* tetragonal Nb$_4$C$_5$ [No. 87]: MACE-MPA-0 (machine-learned potential) incompressibility 203 GPa
* Rb2TeCl4Br2 [I4/mmm], -0.8% uniaxial strain along [110]: GLLB-SC directionally averaged hole effective mass (harmonic mean) 1.588 m0
* orthorhombic Rh$_2$Ru$_3$Sc$_6$ [No. 71]: DFT (r2SCAN) N(E) within ~0.4 eV of E$_F$ 0.546 states/eV per atom
* RhNiAgIn3 [Amm2]: DFT (r2SCAN) volume 17.1 Å³ per atom
* monoclinic Nb$_7$V$_3$ [No. 12]: SevenNet-l3i5 (machine-learned potential) lowest optical-branch frequency at the BZ center (negative for an imaginary mode) 58.48 cm⁻¹
* monoclinic Zr$_2$Y$_2$O$_7$ [No. 12]: DFT (PBEsol) (remark: doubtful) directionally averaged hole effective mass (harmonic mean) 1.772 m0
* beta-Fe$_2$PO$_5$ [No. 141]: DFT (PBEsol) (remark: not the ground state) magnetic moment per atom 1.12 μ_B/atom
* rhombohedral Sn$_2$FeMgO$_6$ [No. 146]: r2SCAN+rVV10 N(E) within ~0.2 eV of E$_F$ 0.494 states/eV per atom, DOS spin polarization near E$_F$ -96.87 %, largest atomic spin magnetic moment 3.588 μB